Calculated properties

HSE06 hybrid DFT gives C1 Ti2 Zr1 [Cmmm] an electronic DOS in a window of about ±0.2 eV centered on the Fermi energy of 0.552 states/eV per atom and a mean Fermi velocity ⟨v_F⟩ of 3.965 10⁵ m/s.